Simulation summary

At the GGA-PBE level, a (110) slab of TiN (thickness: approx. 9 Å) shows a work function of 3.08 eV.

At the vdW-DF2 level, the (10-10) surface of HfZr2N3 in P-3m1 (5.6 Å film) shows a work function of 3.63 eV.

According to GGA-PBEsol, a (110)-oriented surface of cubic ordered Ta0.5Nb0.5 in No. 221 (t_film = 7.0 Å) has a work function of 4.77 eV.

According to PW91, a (10-10)-oriented surface of hexagonal HfN in No. 194 (t_film = 10.9 Å) has a work function of 3.82 eV. As measured, HfN (Fm-3m) has a work function of 3.7 eV.

According to GGA-PBE, a (0001) slab of Ti3In (≈7 Å thick, In → Ga substitution at the outermost In sites) has a work function of 4.22 eV.

According to GGA-PBEsol, a (100)-oriented surface of tetragonal PdF2 (t_film = 9.6 Å) has a work function of 6.70 eV.

At the GGA-PBEsol level, the (11-20) surface of GeSiC in P3m1 (4.9 Å film) shows a work function of 4.90 eV.

At the GGA-PBE level, the (010) surface of PtNiSi2 in Pmc21 (17.6 Å film) shows a work function of 4.70 eV.

According to r²SCAN, the (110) surface of half-Heusler NbRuSb in F-43m (6.6 Å film) has a work function of 4.16 eV.

At the rev-vdW-DF2 level, a (110)-oriented surface of orthorhombic TiNbGe2Si2 in No. 22 (t_film = 4.2 Å) shows a work function of 4.72 eV.

At the DFT-LDA level, a (110)-oriented surface of cubic VN in No. 216 (t_film = 7.7 Å) shows a work function of 4.81 eV. When VN (Fm-3m) is measured, the work function is 3.56 eV.

At the GGA-PBE level, a (11-20)-oriented surface of EuGe2-type BaSi2 (t_film = 12.2 Å) shows a work function of 2.99 eV.

According to GGA-PBEsol, a (11-20) slab of TaN (≈9 Å thick, Ta → W substitution at the outermost Ta sites) has a work function of 4.84 eV.

According to GGA-PBE, a (110)-oriented surface of B1 PbS (t_film = 10.6 Å) has a work function of 4.30 eV. As measured, PbS (Fm-3m) has a work function of 4.8 eV.

At the MS2 level, a (10-10) slab of Na3Bi (≈9 Å thick, Na → K substitution at the outermost Na sites) shows a work function of 2.19 eV.

According to GGA-PBEsol, the (001) surface of IrPd2NiGe2 in P-4m2 (19.1 Å film) has a work function of 4.79 eV.

According to GGA-PBE, the (11-20) surface of δ-WN in P-6m2 (4.3 Å film) has a work function of 4.40 eV. When WN (phase not stated) is measured, the work function is 5 eV (capacitor top electrode material).

According to GGA-PBEsol, a (010)-oriented surface of orthorhombic Mn3Pd2Au in No. 65 (t_film = 18.1 Å) has a work function of 4.43 eV.

At the vdW-DF2 level, a (0001) slab of Ni (thickness: approx. 10 Å) shows a work function of 4.92 eV.

At the revPBE level, a (001)-oriented surface of orthorhombic WMo2Si6 in No. 21 (t_film = 19.7 Å) shows a work function of 4.33 eV.

According to PBE+D3(BJ), a 2D slab of rhombohedral ordered NiS0.5Te0.5 in No. 160 (1 ML) (remark: doubtful) has a work function of 5.08 eV.

At the GGA-PBEsol level, the (100) surface of TaNbP2 in Imm2 (8.3 Å film) shows a work function of 4.70 eV.

At the GGA-PBEsol level, the (11-20) surface of Fe2SeTe in P-6m2 (5.8 Å film) shows a work function of 4.68 eV.

At the DFT-LDA level, a 2D slab of rhombohedral GeBi2Se4 in No. 160 (1 ML) (remark: doubtful) shows a work function of 5.01 eV.